Sc2InGaO6 (scandium indium gallium oxide) (space group No. 164), +0.75% [0001] uniaxial strain | PBE | average volume per atom: 12.7 A^3/atom
Fe2OF3 (space group Cmcm), -1% biaxial strain in the (001) plane | PBE (remark: not the ground state) | average volume per atom: 12.0 A^3/atom